Computed values

Within HSE, monoclinic Cu₇Pt₅(010) [#12] (t_film = 12.1 Å) is found to have a near-Fermi-level density of states (DOS, window half-width ≈ 0.2 eV) of 0.334 states/eV per atom.
A (001) film of Y5AuTe4 (about 9 Å thick (on the ordered crystal's own axes), with In for the outermost Y) was studied in r²SCAN, where its near-Fermi-level density of states (DOS, window half-width ≈ 0.2 eV) equals 0.372 states/eV per atom.